Simulation summary

* clean AlN(000-1) surface with aluminum adatoms in a (2×2) arrangement, reaction NH2N(CH3)2(g) → NH2* + N(CH3)2* (dissociative adsorption; NH2 goes to the N rest atom and N(CH3)2 to the Al adatom) at an adatom and the nearest rest atom (bare Al and bare N), 1.00 nm² cell: r²SCAN+rVV10 zero-point correction to the activation barrier (from the adsorbed state) -0.13 eV, zero-point correction to the transition-state energy (relative to the separated reactants) -0.04 eV, zero-point correction to the adsorption energy before reaction 0.09 eV
* transition state of the gas-phase protolysis Ta((CH3)3CN)(N(CH3)2)3 + H2O2 → Ta((CH3)3CN)(N(CH3)2)2(OOH) + HN(CH3)2, singlet path: ωB97X-D3(BJ) H-N distance (forming bond) 1.24 Å, H-N Mayer bond order (forming bond) 0.51
* monoclinic hafnium oxide (space group No. 14), Sc-W pair (ScHf–WHf), charge 0, spin 1/2, about C1 symmetry, nucleus: Sc with 7 O at 2.05 to 2.31 Å, part of the defect, 3.26 Å from the atom with the most spin: HSE06 hybrid DFT net spin on the atom (in its Voronoi cell) 0.002 electrons, net s spin on the atom (in its PAW sphere) 0.001 electrons, net p spin on the atom (in its PAW sphere) 0.001 electrons, net d spin on the atom (in its PAW sphere) 0.001 electrons
* Ga-Zn-O in the amorphous phase (Ga:Zn at. ratio 1:1), O atom (bonded to 2 Ga and 1 Zn; 3.32 Å from the defect) at an O vacancy (charge +2; the missing O was bonded to 2 Ga and 1 Zn; nearest metals Zn at 2.5 Å, Ga at 2.9 Å, Ga at 2.9 Å, Zn at 2.9 Å and Ga at 3.1 Å): r2SCAN meta-GGA (remark: not checked against measurements; a learned potential made the glass; includes a lasting rearrangement of the glass; without the cell's charged background, about 0.2 eV higher per unit of positive charge; with the core hole its sign may differ) initial-state O 1s binding-energy shift (relative to its element's mean in the defect-free film) 0.35 eV, initial-state O 1s binding-energy shift (relative to the same atom without the defect) 0.14 eV